Simulation summary

| crystal | space group | case | theory | remark | orientationally averaged effective hole mass (harmonic average) [mₑ] |
|---|---|---|---|---|---|
| SnZrSrBaO₆ | P4mm, No. 99 | SL with (m, n) = (1, 1) | GGA-PBEsol | doubtful | 1.354 |
| Mo₂S₂TeSe | R3m, No. 160 | SL with (m, n) = (2, 2) | PBE+D3(BJ) | doubtful: the gap is so narrow that the bands may be inverted | 0.981 |
| Al₂GaInAs₃Sb | P1, No. 1 | SL with (m, n) = (1, 1) | GGA-PBE | - | 0.134 |
| Ba₂F₂IBr | P2₁/m, No. 11 | SL with (m, n) = (2, 2) | GGA-PBE | doubtful | 1.354 |
| CdMgSi₂As₂P₂ | C2, No. 5 | SL with (m, n) = (1, 1) | LDA | - | 0.268 |
| PbSnSSe | Pmn2₁, No. 31 | SL with (m, n) = (4, 4) | rVV10 | - | 0.258 |
| MoWSe₂S₂ | P3m1, No. 156 | SL with (m, n) = (4, 4) | PBE+D3(BJ) | - | 0.759 |
| AlZnPS | R3m, No. 160 | - | GGA-PBEsol | - | 0.357 |
| Al₂SbAs | P-4m2, No. 115 | SL with (m, n) = (2, 2) | mBJ | - | 0.263 |
| SnPbSTe | Pm | 1 + 1 superlattice | r²SCAN | doubtful | 0.191 |
| CsSnIBr2 | P4/mmm | - | MS2 | - | 0.045 |
| Zn2SSe | P3m1 | - | LDA | - | 0.315 |
| AlScN₂ | P4/mmm, No. 123 | - | GGA-PBE | - | 0.288 |
| Hf₂GeSiO₈ | Cmmm, No. 65 | - | GGA-PBEsol | - | 1.675 |
| YTlOSe | Pmm2 | - | GGA-PBEsol | - | 0.502 |
| paraelectric NbLiO₃ | R-3c, No. 167 | - | PW91 | doubtful | 0.851 |
| LaTeBr | Pnma, No. 62 | - | GGA-PBE | - | 0.505 |
| Sn₄SSe₃ | Pm, No. 6 | - | rev-vdW-DF2 | doubtful | 0.465 |
| smithsonite (ZnCO3) | R-3c | - | GGA-PBE | - | 1.691 |
| InI | Cmcm | - | GGA-PBEsol | - | 0.190 |
| InScN₂ | P3m1, No. 156 | SL with (m, n) = (3, 3) | r²SCAN | - | 0.594 |
| TaNbO4F2 | Pmmm | 3 + 3 superlattice | GGA-PBE | doubtful | 1.682 |
| In₂IBr | Amm2, No. 38 | SL with (m, n) = (1, 1) | LDA | - | 0.226 |
| AlBiO₃ | R3m, No. 160 | - | r²SCAN | - | 1.374 |
| La₂Te₂BrCl | Pmc2₁, No. 26 | SL with (m, n) = (1, 1) | GGA-PBE | - | 0.560 |
| cubic perovskite AlLaO₃ | - | - | GGA-PBEsol | doubtful | 0.884 |
| ZrCl4 | P2/c | - | PBE+D3(BJ) | doubtful | 1.812 |
| Al₂KCsF₈ | P-4m2, No. 115 | SL with (m, n) = (1, 1) | GGA-PBEsol | - | 4.797 |
| Sr2ZrTiO6 | P4/mmm | 1 + 1 superlattice | PW91 | doubtful | 1.394 |
| TlKTeCl₆ | R-3m, No. 166 | SL with (m, n) = (2, 2) | PW91 | - | 1.971 |
| Al₂GaInP₄ | P-4m2, No. 115 | SL with (m, n) = (1, 1) | PBEsol+SOC | doubtful: the result may have an error that comes from the set-up or the analysis | 0.299 |
| RbCsO₂ | Pmmn, No. 59 | SL with (m, n) = (3, 3) | GGA-PBE | - | 2.831 |